Calculated properties

monoclinic As1 Ga3 In2 P4 (Cm)
functional: GW (G0W0@r²SCAN)
calculated electronic band gap: 1.74 eV

NaLiV2Se3S (C2/m), -1.5% biaxial strain in the (001) plane
functional: HSE06
calculated electronic band gap: 0.69 eV

rhombohedral Al5 As6 In2 Sb1 (R3m), +1.5% uniaxial strain along [1-100]
functional: HSE06
calculated electronic band gap: 0.30 eV

rhombohedral O6 Te1 W1 (R-3)
functional: LDA
calculated electronic band gap: 1.93 eV

monoclinic Al1 Cl6 Y1 (C2)
functional: mTASK
calculated electronic band gap: 6.86 eV

rhombohedral In1 La1 S2 (R-3m)
functional: HSE06
calculated electronic band gap: 2.18 eV

Ce2O2Cl5 (Cmmm)
functional: r²SCAN
calculated electronic band gap: 0.00 eV

cubic phosphorus (P) (Pa-3)
functional: HSE06+D3(BJ)
calculated electronic band gap: 2.43 eV
observed: P (black phosphorus): band gap = 0.3 eV (layered)

A15 Mo3Pt (Pm-3n)
functional: HSE12s
calculated electronic band gap: 0.00 eV
observed: band gap = 0 eV (A15, a metal, no gap)

monoclinic Al1 Fe2 Ga1 H12 K2 (C2)
functional: r²SCANh
calculated electronic band gap: 2.87 eV

tetragonal Cs1 Mg2 Na1 P2 (P4mm)
functional: B3PW91
calculated electronic band gap: 2.30 eV

Ti4AlN3 MAX phase
functional: WC
calculated electronic band gap: 0.00 eV
observed: band gap = 0 eV (a metal, no gap)

Ca2Cu2Zn (Immm)
functional: PBEsol
calculated electronic band gap: 0.00 eV

LaYO3 (R-3)
functional: PBEsol
calculated electronic band gap: 3.95 eV

cubic C4 Ta3 Ti1 (Pm-3m)
functional: LDA
calculated electronic band gap: 0.00 eV

orthorhombic Hf2 Si4 Ta1 Ti1 (Pmmm)
functional: r²SCAN+rVV10
calculated electronic band gap: 0.00 eV

monoclinic As1 S2 Sb2 (C2/m), +3% biaxial strain in the (100) plane
functional: MN12-SX
calculated electronic band gap: 1.02 eV

orthorhombic S1 Te2 Zn3 (C222), -1.5% biaxial strain in the (001) plane
functional: HSE06
calculated electronic band gap: 1.20 eV

rhombohedral Ba2 Mg1 N6 O6 Si6 (R-3)
functional: HSE06
calculated electronic band gap: 5.73 eV

cubic Ga12 W1 (Im-3)
functional: HSE06
calculated electronic band gap: 0.00 eV

triclinic C3H6N10O3 (P1), at 2 GPa
functional: HSE06+D3(BJ)
calculated electronic band gap: 2.17 eV

tetragonal N3 Ti2 Y1 (I4/mmm)
functional: r²SCAN
calculated electronic band gap: 0.00 eV

W2MoGe2Si4 (Fmm2), +1.5% shear strain between [001] and [100]
functional: PBEsol
calculated electronic band gap: 0.00 eV

HfRu5Si4 (P4/mmm)
functional: HISS
calculated electronic band gap: 0.00 eV

orthorhombic Ni4 Pt1 Ru1 Si6 (Pmm2)
functional: HISS+SOC
calculated electronic band gap: 0.00 eV

monoclinic Ba1 O8 P2 S1 (C2/m)
functional: HSE06
calculated electronic band gap: 3.68 eV

orthorhombic Ba1 Sn2 (Pnma)
functional: B3LYP
calculated electronic band gap: 0.95 eV

kesterite Ag2ZnSiS4
functional: r²SCANh
calculated electronic band gap: 2.75 eV
observed: Ag2ZnSiS4 (monoclinic, Pc): band gap = 3.28 eV (direct)

orthorhombic Ge5 In2 Sn3 Sr4 Zn6 (Fmm2), +0.75% biaxial strain in the (001) plane
functional: PBEsol
calculated electronic band gap: 0.00 eV

monoclinic Al2 C1 Ce2 Ru2 (C2/m)
functional: r²SCAN+SOC
calculated electronic band gap: 0.00 eV

CaAg2PbSSe3 (P1), at 1 GPa
functional: HSE06
calculated electronic band gap: 0.00 eV

AlAsSiS (P3m1), +1% biaxial strain in the (0001) plane
functional: HSE06+D3
calculated electronic band gap: 1.90 eV